Computed values

clean Ru(0001) surface, surface Ru atom (bonded to 9 Ru, and to Cl of the adsorbate; level with the adsorbate-free surface's top heavy atom; one of 3 alike) beside reacted HCl (split into Cl (on Ru) and H (on Ru)), adsorbate coverage of 0.99 per nm² by r²SCAN on r²SCAN+rVV10 geometries (remark: other products may be lower) → Bader charge on Ru in the ground state 0.09 e, Bader charge of Ru with the core hole (hole charge included) -0.20 e
clean (110) surface of RuAl, surface Ru atom (bonded to 6 Al and 4 Ru, and to Cl of the adsorbate; 0.2 Å above the adsorbate-free surface's top heavy atom; one of 4 alike) beside intact adsorbed WCl5, adsorbate coverage of 1.00 per nm² by r²SCAN on r²SCAN+rVV10 geometries (remark: at best metastable, as a reacted form is lower) → Bader charge on Ru in the ground state -1.40 e, ground-state local spin moment of Ru -0.22 μB